DFT results

formula & system & functional & remark & result \\
\hline
freestanding ZrO$_{2}$ membrane with (100) faces and 6 cation layers, derived from the polar oIII polymorph (Pca2_1) & polar axis c, 1×2 cell, bare, doped with 2 Al for Zr and 1 O vacancy per 51 Å² cell, dopants in the outermost cation layer & r2SCAN on r2SCAN+rVV10 geometries & not checked against measurements & dopant solution energy with corundum Al2O3 and monoclinic ZrO$_{2}$ as reservoirs 0.082 eV per Al; doping-induced change in the vacuum level difference (dopant-side surface minus opposite surface) 0.52 eV \\
slab model of the tetragonal HfO$_{2}$ (101) surface (P42/nmc, free-standing, 6 cation layers) & indexed on a 3.6 × 3.6 × 5.2 Å cell, bare, doped with 2 Al for Hf and 1 O vacancy per 45 Å² cell, dopants in the second cation layer & LDA on r2SCAN+rVV10 geometries & not checked against measurements; the doped film is only metastable & dopant solution energy with corundum Al2O3 and monoclinic HfO$_{2}$ as reservoirs 0.674 eV per Al; doping-induced change in the vacuum level difference (dopant-side surface minus opposite surface) -0.78 eV \\